DFT results

Task: estimate the transition-state theory on r²SCAN+rVV10 result for the reaction Si-C + H2O → Si-OH + H-C of one molecule with one Si-C bond in a-SiCN:H with 39 at.% H (modeled as Si<sub>36</sub>N<sub>22</sub>C<sub>28</sub>H<sub>54</sub>) (one site chosen for a low-lying product: 1.89 Å bond, attacked Si with 1 H, 1 N and 2 C neighbors, leaving C with 1 H and 3 Si neighbors, angles to the bond 90°, 110° and 146°) (remark: not checked against measurements; the glass is a bond-switching model; no tunnelling or back reaction).
Answer: log10 prefactor (s⁻¹, incl. ZPE term, 900 °C) 10.8

Q: What does transition-state theory on r²SCAN+rVV10 give for the reaction P-O + H2O → P-OH + H-O of one molecule with one P-O bond in phosphosilicate glass with one P to eight Si (modelled as Si32P4O74) (at one 1.57 Å bond picked as typical, with the attacked P bonded to 4 O, and the leaving O to 1 P and 1 Si at an angle of 132° to the bond) (remark: not checked against measurements; the glass is a bond-switching model; the highest of 2 saddles; the H passes by way of another atom; a higher saddle may lie on the way; no tunnelling or back reaction)?
A: The log10 prefactor (s⁻¹, incl. ZPE term, 25 °C) is 13.2, the log10 of the first-order rate constant in s⁻¹ at 400 °C for a molecule adjacent to the bond is -3.8, the decadic logarithm of the rate in s⁻¹, normalised per bond, with the dissolved molecules in equilibrium with 1 bar of gas at 400 °C is -6.4, the log10 prefactor (s⁻¹, incl. ZPE term, 400 °C) is 12.3, the log10 of the first-order rate constant in s⁻¹ at 900 °C for a molecule adjacent to the bond is 2.7 and the decadic logarithm of the rate in s⁻¹, normalised per bond, with the dissolved molecules in equilibrium with 1 bar of gas at 900 °C is -1.5.

Task: estimate the transition-state theory on r²SCAN+rVV10 result for the reaction Si-C + HCl → Si-Cl + H-C of one molecule with one Si-C bond in bridged organosilica glass (SiCOH) with 25% CH<sub>2</sub> and 75% O bridges (simulated as Si<sub>32</sub>C<sub>16</sub>O<sub>48</sub>H<sub>32</sub>) (one bond chosen as representative, 1.84 Å long, coordination 3 O + 1 C at the attacked Si and 2 H + 2 Si at the leaving C, angles to the bond at that C 105°, 106°, 132°) (remark: not checked against measurements; the glass is a bond-switching model; no tunnelling or back reaction).
Answer: log10 prefactor (s⁻¹, incl. ZPE term, 900 °C) 11.3

Task: estimate the transition-state theory on r²SCAN+rVV10 result for the reaction Si-O + H2O → Si-OH + H-O of one molecule with one Si-O bond in H-containing amorphous SiOCN (11 at.% H, simulated as Si<sub>40</sub>O<sub>40</sub>N<sub>18</sub>C<sub>10</sub>H<sub>14</sub>) (attack on one representative Si center with 2 O, 1 N and 1 C neighbors, breaking its 1.66 Å bond to the O that bridges 2 Si at 120°) (remark: not checked against measurements; the glass is a bond-switching model; the attacked bond doesn't fully break; no tunnelling or back reaction).
Answer: log10 prefactor (s⁻¹, incl. ZPE term, 25 °C) 13.1, log10 of the first-order rate constant in s⁻¹ at 400 °C for a molecule adjacent to the bond -2.8, decadic logarithm of the rate in s⁻¹, normalised per bond, with the dissolved molecules in equilibrium with 1 bar of gas at 400 °C -6.4, log10 prefactor (s⁻¹, incl. ZPE term, 400 °C) 12.2, log10 of the first-order rate constant in s⁻¹ at 900 °C for a molecule adjacent to the bond 3.3 and decadic logarithm of the rate in s⁻¹, normalised per bond, with the dissolved molecules in equilibrium with 1 bar of gas at 900 °C -1.5

Q: What does transition-state theory on r²SCAN+rVV10 give for the reaction Si-O + H2O → Si-OH + H-O of one molecule with one Si-O bond in amorphous silicon oxycarbide with 9% C and no H (modelled as Si42C10O64) (at one 1.63 Å bond picked as typical, with the attacked Si bonded to 3 O and 1 C, and the leaving O to 2 Si at an angle of 139° to the bond) (remark: not checked against measurements; the glass is a bond-switching model; other bonds change too; the highest of 3 saddles; includes the molecule's move from another atom, where it may react more easily; rough, as the saddle's unstable mode wasn't resolved; no tunnelling or back reaction)?
A: The log10 prefactor (s⁻¹, incl. ZPE term, 25 °C) is 13.6, the log10 of the first-order rate constant in s⁻¹ at 400 °C for a molecule adjacent to the bond is 2.2, the log10 prefactor (s⁻¹, incl. ZPE term, 400 °C) is 13.3, the log10 of the first-order rate constant in s⁻¹ at 900 °C for a molecule adjacent to the bond is 6.9 and the log10 prefactor (s⁻¹, incl. ZPE term, 900 °C) is 13.3.

Q: What does transition-state theory on r²SCAN+rVV10 give for the reaction Si-O + H2O → Si-OH + H-O of one molecule with one Si-O bond in organosilicate glass (SiCOH) with one methyl group to each Si (modelled as Si22C22O33H66) (at one 1.65 Å bond picked for a low transition state and for a low product, with the attacked Si bonded to 3 O and 1 C, and the leaving O to 2 Si at an angle of 128° to the bond) (remark: not checked against measurements; the glass is a bond-switching model; no tunnelling or back reaction)?
A: The log10 prefactor (s⁻¹, incl. ZPE term, 25 °C) is 13.3, the log10 of the first-order rate constant in s⁻¹ at 400 °C for a molecule adjacent to the bond is 1.4, the decadic logarithm of the rate in s⁻¹, normalised per bond, with the dissolved molecules in equilibrium with 1 bar of gas at 400 °C is -2.6, the log10 prefactor (s⁻¹, incl. ZPE term, 400 °C) is 12.2, the log10 of the first-order rate constant in s⁻¹ at 900 °C for a molecule adjacent to the bond is 5.7 and the decadic logarithm of the rate in s⁻¹, normalised per bond, with the dissolved molecules in equilibrium with 1 bar of gas at 900 °C is 0.7.

Task: estimate the transition-state theory on r²SCAN+rVV10 result for the reaction P-O + H2 → P-H + H-O of one molecule with one P-O bond in borophosphosilicate glass with three B and two P to 14 Si (modelled as Si28B6P4O75) (at one 1.56 Å bond picked as typical, with the attacked P bonded to 4 O, and the leaving O to 1 P and 1 Si at an angle of 143° to the bond) (remark: not checked against measurements; the glass is a bond-switching model; other bonds change too; the highest of 2 saddles; the H passes by way of another atom; a higher saddle may lie on the way; no tunnelling or back reaction).
Answer: log10 prefactor (s⁻¹, incl. ZPE term, 900 °C) 12.4

Q: What does transition-state theory on r²SCAN+rVV10 give for the reaction Si-O + HF → Si-F + H-O of one molecule with one Si-O bond in a-Si<sub>4</sub>O<sub>5</sub>N<sub>2</sub> (at one Si–O–Si linkage of 125°, 1.64 Å breaking bond selected for a low-energy saddle point, target Si bonded to 3 O and 1 N, leaving O to 2 Si) (remark: not checked against measurements; a learned potential made the glass; the attacked bond doesn't fully break; no tunnelling or back reaction)?
A: The log10 prefactor (s⁻¹, incl. ZPE term, 25 °C) is 14.3, the log10 of the first-order rate constant in s⁻¹ at 400 °C for a molecule adjacent to the bond is 9.4, the decadic logarithm of the rate in s⁻¹, normalised per bond, with the dissolved molecules in equilibrium with 1 bar of gas at 400 °C is 4.0, the log10 prefactor (s⁻¹, incl. ZPE term, 400 °C) is 13.6, the log10 of the first-order rate constant in s⁻¹ at 900 °C for a molecule adjacent to the bond is 11.0 and the decadic logarithm of the rate in s⁻¹, normalised per bond, with the dissolved molecules in equilibrium with 1 bar of gas at 900 °C is 4.7.